TaF4 adsorbed on Al-terminated Al3Ta(110); rev-vdW-DF2; shortest bond between an Ta atom of the adsorbate and an Ta atom of the surface 2.60 Å; nearest-neighbour Ta_ads–Al_surf distance 2.95 Å; nearest-neighbour F_ads–Al_surf distance 1.98 Å; d(Ta–F) in the adsorbate 2.03 Å